Computed values

When Ta2Mo4C3N3 in P-62m (spin-orbit: if heavy) is calculated with the Boltzmann equation for a metal (on r²SCAN's electron-phonon coupling, with PBEsol's spin-orbit correction), the phonon-limited resistivity at 300 K in r2SCAN, with any correction for spin-orbit coupling is 14.41 μΩ cm, the phonon-limited resistivity at 300 K along the best direction in r2SCAN, with any correction for spin-orbit coupling is 14.09 μΩ cm, the ratio of the highest to the lowest resistivity by direction in r2SCAN, with any correction for spin-orbit coupling is 1.03, the mean free path of electrons at 300 K in r2SCAN, with any correction for spin-orbit coupling is 21.2 nm, the Drude lifetime of the electrons at 300 K in r2SCAN, with any correction for spin-orbit coupling is 39.8 fs and the resistivity at 300 K of a square wire 8 nm wide in r2SCAN, with any correction for spin-orbit coupling is 25.0 μΩ cm.
We ran the Boltzmann equation for a metal (on r²SCAN's electron-phonon coupling, with PBEsol's spin-orbit correction) on CaThH4 in P4/mmm (spin-orbit: if heavy) and found that its phonon-limited resistivity at 300 K in r2SCAN, with any correction for spin-orbit coupling is 22.65 μΩ cm, its phonon-limited resistivity at 300 K along the best direction in r2SCAN, with any correction for spin-orbit coupling is 17.49 μΩ cm, its ratio of the highest to the lowest resistivity by direction in r2SCAN, with any correction for spin-orbit coupling is 1.52, its mean free path of electrons at 300 K in r2SCAN, with any correction for spin-orbit coupling is 10.8 nm, its Drude lifetime of the electrons at 300 K in r2SCAN, with any correction for spin-orbit coupling is 15.6 fs and its resistivity at 300 K of a square wire 8 nm wide in r2SCAN, with any correction for spin-orbit coupling is 26.1 μΩ cm.
We ran the Boltzmann equation for a metal (on r²SCAN's electron-phonon coupling, with PBEsol's spin-orbit correction) on Mg2HfB6 in P6/mmm (spin-orbit: if heavy) and found that its phonon-limited resistivity at 300 K in r2SCAN, with any correction for spin-orbit coupling is 10.92 μΩ cm, its phonon-limited resistivity at 300 K along the best direction in r2SCAN, with any correction for spin-orbit coupling is 9.44 μΩ cm, its ratio of the highest to the lowest resistivity by direction in r2SCAN, with any correction for spin-orbit coupling is 1.68, its mean free path of electrons at 300 K in r2SCAN, with any correction for spin-orbit coupling is 15.3 nm, its Drude lifetime of the electrons at 300 K in r2SCAN, with any correction for spin-orbit coupling is 17.0 fs and its resistivity at 300 K of a square wire 8 nm wide in r2SCAN, with any correction for spin-orbit coupling is 22.6 μΩ cm.
When ScMgAl2 in P4/mmm (spin-orbit: if heavy) is calculated with phonons alone in r²SCAN, at 300 K, the phonon-limited resistivity at 300 K in r2SCAN, with any correction for spin-orbit coupling is 7.49 μΩ cm and the mean free path of electrons at 300 K in r2SCAN, with any correction for spin-orbit coupling is 22.0 nm.